Computed values

formula	case	method	remark	zero-point vibrational energy contribution to the heat of reaction [kJ/mol]
gas-phase reaction Mo(CO)5 + C6H5OH → MoH(OC6H5)(CO)5	second reactant: a molecular model of a phenolic hydroxyl; surface modeled: an oxidised carbon mask, or a resist	ωB97X-D3(BJ)	the path may end in a higher isomer of the product	-8.4